HSE06 predicts that zinc substituting for silicon near the interface of amorphous SiO2 on amorphous InGaZnO4 (2.1 Å deep in the a-SiO2 layer measured from interface 2, bonded to 4 O) (remark: one site in one model; includes a wider rearrangement of the stack; involves a charge at which the stack's own anions bond to each other; not converged with the cell's size; this method missed its lab check) has a thermodynamic charge-state transition energy (0/-2) measured from the valence band top of amorphous InGaZnO4 of 1.87 eV, a (0/-2) charge transition level below the CBM of amorphous InGaZnO4 of 0.75 eV, a thermodynamic charge-state transition energy (0/-2) measured from the valence band top of amorphous SiO2 of 2.89 eV and a (0/-2) charge transition level below the CBM of amorphous SiO2 of 4.59 eV.